Calculated properties

DD-PBE0 on HSE06 geometries run on β-silicon nitride, interstitial Ir atom, charge 0, spin 1/2, about C1 symmetry, nucleus: Si with 4 N at 1.72 to 1.77 Å, 2.69 Å from the atom with the most spin (remark: the isotropic part lacks core polarization) finished: isotropic hyperfine interaction with the ²⁹Si nucleus = 2.16 MHz, b(²⁹Si) (A∥ = a + 2b) = -0.32 MHz
harmonic transition-state theory on rev-vdW-DF2 run on elementary step COOH* → CO₂* + H* on the Al/Cu-terminated η2-CuAl(001) surface, with cell axes ordered b < c < a (remark: this method missed its lab check on barriers) finished: base-10 logarithm of the forward reaction rate constant in s⁻¹ at 200 °C = 4.0, base-10 logarithm of the forward reaction rate constant in s⁻¹ at 300 °C = 5.5, base-10 logarithm of the forward reaction rate constant in s⁻¹ at 400 °C = 6.5, lg(k_rev/s⁻¹) at 300 °C, site-normalised, unit coverages = 0.1
HSE06 ΔSCF on r2SCAN+rVV10 geometries run on α-cristobalite SiO₂(101) surface with 2.4 OSi(CH3)3 and 2.4 OH groups per nm², Si atom (bonded to 2 F, and to O of the surface) of intact adsorbed SiF2, coverage = 0.61/nm2 (remark: its lab check passed, but had no case like this; one of several forms of this termination; at best metastable, as a reacted form is lower) finished: Si 2p3/2 BE (vs. E_vac of the adsorbate-free surface, one-point calibration to experiment) = 107.64 eV, Si 2p3/2 relative binding energy (substrate line set to zero) = -0.22 eV
r2SCAN + one-dimensional multiphonon theory with HSE06 coupling run on 4H-silicon carbide, complex of an interstitial H atom and the C vacancy, at a cubic (k) C lattice site, total spin moment 0 μB in the +1 charge state and 1 μB in the 0 charge state (remark: from an extrapolated curve; other routes probably dominate; such values missed their lab check badly, and real capture can be far faster) finished: direct MPE electron capture cross section at 300 K (initial charge +1) = 5e-17 cm²